Calculated properties

formula	system	theory	remark	0 K thermochemical limit for the reaction [eV]
gas-phase dissociative ionization e⁻ + Ge(NMe2)2 → Ge(NMe2) + NMe2⁺ (rearranged) + 2 e⁻	-	PBE0-D3(BJ)//ωB97X-D3(BJ)	not checked against measurements	8.65
the gas-phase dissociative electron attachment e⁻ + Pt(MeCp)Me2(NH2) → Pt(MeCp)Me2 + NH2⁻	-	r2SCAN-D4//ωB97X-D3(BJ)	not checked against measurements	1.52
gas-phase dissociative electron attachment e⁻ + Co(EtCp)(OH) → Co(OH)⁻ + EtCp	-	r2SCAN-D4//ωB97X-D3(BJ)	not checked against measurements	2.24
gas-phase electron-impact dissociative ionization of PCl2(hmds) to PCl2⁺ + hmds, with 2 electrons outgoing	hmds: bis(trimethylsilyl)amido	r2SCAN-D4//ωB97X-D3(BJ)	not checked against measurements	12.02